First-principles data

W(CO)6 adsorbed on the clean Cu2O(111) surface (adsorbed without dissociation, 0.81/nm²) was studied in RPBE-D3//r²SCAN+rVV10 (remark: not checked against measurements; the surface is metastable, as it has a lower form; a bond of the surface opens), where its adsorbate binding energy Eb (more negative = stronger binding) equals -0.83 eV.
oxygen interstitial in low-density a-InGaZnO4 with a density of 5.53 g cm⁻³ (at a site where it rests at charge 0 as a peroxide ion, with O bonded to Ga at 1.86 Å, and O bonded to Zn at 2.12 Å, Zn at 2.14 Å, In at 2.22 Å) was studied in HSE06 (relaxed in HSE06) (remark: a learned potential made the glass; not checked against measurements, and a related check on crystals missed; one site in one model; the glass itself moved as HSE06 relaxed it), where its effective two-electron correlation energy (U_eff) equals -1.19 eV.
Within rev-vdW-DF2//r²SCAN+rVV10, the reaction 1/2 F2(g) → F(surface) on initially bare diamond(100), with symmetric dimers (2×1), after adsorbing 23.7 F per nm² (1.01 nm² cell) (remark: r2SCAN+rVV10 missed its lab check on metals; a rebuilt layer, which a real surface needn't reach; r2SCAN+rVV10's magnetism here may be an artefact) is found to have a mean energy change of the reaction on going from zero to this coverage of -2.92 eV and a mean ΔE_rxn from 19.8 nm⁻² up to this coverage of -2.79 eV.
cleavage of iodine from surface-bound SiI3OH, with SiI2OH and I both staying adsorbed, on tetragonal MoSi2(112) terminated by silicon was studied in harmonic transition-state theory on rev-vdW-DF2 (remark: this method missed its lab check on barriers), where its log10 of the rate constant of the forward reaction in s⁻¹ at 200 °C equals 10.1, its log10 of the rate constant of the forward reaction in s⁻¹ at 300 °C equals 10.6, its log10 of the rate constant of the forward reaction in s⁻¹ at 400 °C equals 11.0, its log10 of the reverse rate constant in s⁻¹ at 300 °C, per site at unit coverages equals -3.5 and its log10 of the reactive sticking probability at 300 °C equals -0.7.
rutile-phase TiO2 doped substitutionally with 1 La in place of Ti and interstitially with 1 Li per 8 formula units (energetically most favorable arrangement found, no external stress, P1 space group, axes of the rutile parent cell with a ≤ b, single-domain fixed-cell response at 0 K) was studied in r²SCAN+rVV10 with PBEsol's Born charges and ε∞ (remark: this method missed its lab check; the rutile cell is partly reconstructed; the cell is polar, so this may be a frozen ferroelectric's response; undoped rutile TiO2 comes out much too soft), where its minimum principal static relative permittivity equals 14.9, its principal static dielectric constant ε2 (ε1 ≤ ε2 ≤ ε3) equals 40.7 and its maximum static dielectric eigenvalue ε_max equals 54.9.
Within r²SCAN+rVV10, a single adatom of Co on the Ta(110) substrate capped with one pseudomorphic Ti layer (remark: not checked against measurements; functionals disagree on its spin; the added element's arrangement is assumed) is found to have an Ed (hopping, easiest direction) of 0.476 eV and an energy barrier for the exchange mechanism with a surface atom of 1.062 eV.
Within rev-vdW-DF2, the loss of hydrogen from SiH2N(C(CH3)(NCH3))(CH3)* to form SiHN(C(CH3)(NCH3))(CH3)* and H* on the Si-terminated (111) facet of NiSi2 (remark: not checked against measurements) is found to have a ΔrE for separately adsorbed species of -0.04 eV.
Within HSE06, a missing Ga atom in gallium nitride (charge -1, spin 1, about Cs symmetry, nucleus: Ga with 4 N at 1.87 to 2.01 Å, 4.68 Å from the atom with the most spin) is found to have a ⁶⁹Ga quadrupole coupling constant of -27.6 MHz, a quadrupolar asymmetry parameter ηQ of 0.43, a Voronoi atomic spin population ρ of 0.001 electrons, a net s-electron spin within the atom's projector augmented-wave sphere of -0.001 electrons and an atomic d spin population ρd (PAW sphere) of 0.001 electrons.
The reaction MoCl5 → MoCl4* + Cl* at a full inhibitor layer of butylphosphonic acid (bound by BuPO3H2 + OH* → PC4H10O3* + H2O; 4.5 per nm²), less one molecule per cell, on hydroxylated m-ZrO2(-111) with 4.5 bridging OH/nm² (surface cell area 1.33 nm²) was studied in r²SCAN+rVV10 (remark: an unconfirmed saddle; the reference layer relaxed to a lower form), where its Mo–O distance of the forming or breaking bond in the activated complex equals 2.06 Å, its Cl–Zr distance of the forming or breaking bond in the activated complex equals 2.70 Å, its Mo–Cl distance of the forming or breaking bond in the activated complex equals 2.53 Å and its O–Zr distance of the forming or breaking bond in the activated complex equals 2.88 Å.
Within rev-vdW-DF2//r²SCAN+rVV10, the reaction Si-H* + SiMe3(NMe2) → Si-SiMe3* + HNMe2 (SiMe3(NMe2) = (dimethylamino)trimethylsilane) on 4H-SiC(0001):H (one Si–H bond per topmost Si) (surface cell area 0.98 nm²) (remark: r2SCAN+rVV10 missed its lab check on barriers; on the hexagonally stacked one of this polytype's two terraces) is found to have an activation barrier relative to the adsorbed state of 2.62 eV and a ΔE‡ relative to the separated reactants of 2.20 eV.
cyclic surface species [CH2CH2CH2CH2CH2] on the Si termination of Mo3Si(110) was studied in rev-vdW-DF2 (remark: this method missed its lab check on binding energies), where its free energy of adsorption with harmonic vibrational contributions at 200 °C and 10 Pa equals 0.68 eV, its free energy of adsorption with harmonic vibrational contributions at 300 °C and 10 Pa equals 0.91 eV and its free energy of adsorption with harmonic vibrational contributions at 400 °C and 10 Pa equals 1.15 eV.
Within PBEsol, Ca5Pt2 [C2/c] (r2SCAN structure, axes b < c < a) is found to have a ratio λ/⟨σ⟩ of mean free path to direction-averaged conductivity (constant λ) of 28.5 ×10⁻¹⁶ Ω m².
the gas-phase abstraction MoOCl4 + CH3 → MoOCl3 + CH3Cl was studied in transition-state theory with Eckart tunneling on ωB97M-V//ωB97X-D3(BJ) (remark: not checked against measurements; overstated, as the saddle lies below the reactants), where its log10 k_HPL at 100 °C (k in cm³/molecule/s) equals -11.6, its log10 k_HPL at 200 °C (k in cm³/molecule/s) equals -11.6, its log10 k_HPL at 300 °C (k in cm³/molecule/s) equals -11.6 and its log10 k_HPL at 400 °C (k in cm³/molecule/s) equals -11.5.
Within PBEsol, Ba-substituted Ruddlesden-Popper Sr2TiO4 (1 Ba on Sr sites per 4 f.u.) (SG P4mm, stress = 0, ideal RP axes a ≤ b) (remark: the same calculation in PBEsol on the r2SCAN+rVV10 structure missed its lab check) is found to have an a-axis high-frequency permittivity ε∞ of 5.16, a high-frequency dielectric constant along b of 5.16 and a cc component of the high-frequency dielectric tensor ε∞ of 4.87.
Within LDA on r²SCAN+rVV10 geometries, a vacuum-separated Hf0.5Zr0.5O2 (111) slab containing 5 cation layers and constructed from the monoclinic structure (space group P21/c) (3 H2O adsorbed on each side of the slab per 49 Å² cell, alternating Hf and Zr cation planes) (remark: not checked against measurements) is found to have a ΔE vs. bulk m-phase (P21/c) and free H2O at 0 K of -62.8 meV per cation.
The band of the antisymmetric deformation of CH3 bonded to C (mixed with the umbrella of CH3 bonded to O; antisymmetric deformation of CH3 bonded to O; 5 modes per cell) at the reacting site after the step N-H* + Hf(MeCp)2Me(OMe) → N-Hf(MeCp)2(OMe)* + CH4 on (0001)-oriented β-Si3N4 with 6.0 NH2 and 6.0 NH surface species per nm² (1.5 nm² surface cell) was studied in rev-vdW-DF2 (remark: not checked against measurements; the product may have lower forms), where its integrated IR absorption intensity per cell, polarised along the surface normal equals 9.2 km/mol.
free-standing 1T-HfS2 monolayer with Mo at the Hf site was studied in rev-vdW-DF2 (remark: a lower bound, as the guest's own compounds aren't counted; not checked against measurements), where its neutral defect formation energy (Hf-rich, Mo from bcc Mo) equals 3.94 eV and its neutral defect formation energy (S-rich, Mo from bcc Mo) equals -0.78 eV.
Within LAK on r²SCAN geometries, an O atom (bonded to 3 Ga at 1.88 to 1.96 Å) in amorphous Ga2O3 (a-Ga2O3) (defect-free quenched configuration #4) (remark: such values missed their lab check; a learned potential made the glass) is found to have an electric quadrupole coupling constant C_Q of the O-17 nucleus of 5.49 MHz.
Within scalar-relativistic CCSD(T), an isolated pair of neutral Cr and In atoms (lowest electronic state found, head-on collision, by centre-of-mass energy) (remark: not checked against measurements) is found to have a distance of closest approach r0 at E = 1 eV of 2.100 Å, a distance of closest approach r0 at E = 3 eV of 1.944 Å, a distance of closest approach r0 at E = 10 eV of 1.676 Å, a distance of closest approach r0 at E = 30 eV of 1.409 Å, a distance of closest approach r0 at E = 300 eV of 0.838 Å and a distance of closest approach r0 at E = 1000 eV of 0.608 Å.
A Ga atom (neighbours O at 1.81, 1.86 and 1.87 Å; H at 1.62 Å; nearest metal Ga at 2.95 Å; 1.62 Å from the defect) at an O vacancy holding two H (charge +1; as two H on metals; the missing O was bonded to 3 Ga and 1 Zn; nearest metals Ga at 1.8 Å, Ga at 2.0 Å, Ga at 2.4 Å, Zn at 2.5 Å and Ga at 3.5 Å) in amorphous multicomponent oxide with In, Ga and Zn cations in a mole ratio of 1:4:1 was studied in HSE06 on r²SCAN geometries (remark: a learned potential made the glass; the structure isn't a minimum in HSE06; this form is never the stable one in HSE06), where its s-channel spin population in the atom's projector augmented-wave sphere equals 0.001 electrons, its p-projected spin density integrated over the atomic PAW sphere equals 0.003 electrons and its spin-up minus spin-down d occupation in the atom's PAW sphere equals 0.001 electrons.
gaseous MoOCl(NEt2) (name: chloro(diethylamido)oxomolybdenum) was studied in ωB97M-V//ωB97X-D3(BJ) (remark: a ground state's spin is unsure), where its energy change of the anion on relaxation from the neutral geometry equals -0.27 eV.
the gas-phase dissociation SnCl2(NMe2)⁻ → SnCl(NMe2)⁻ + Cl was studied in ωB97M-V//ωB97X-D3(BJ) (remark: not checked against measurements), where its D(0 K) equals 4.47 eV.
Within ωB97M-V without VV10//ωB97X-D3(BJ), gaseous CF3CH=CF2 (name: 1,1,3,3,3-pentafluoropropene) is found to have a dipole moment of 1.66 D and a mean electronic polarisability at zero frequency of 6.36 Å3.
Within HSE06, an O atom (bonded to 3 Hf at 2.00 to 2.08 Å; 1.0 Å into the amorphous HfO2 from the SiO2/HfO2 interface nearest the channel's lower face) in a stack of Al-doped HfO2/SiO2/Si(001) (remark: one small model of the interface) is found to have a ground-state IAO charge of O of -0.74 e.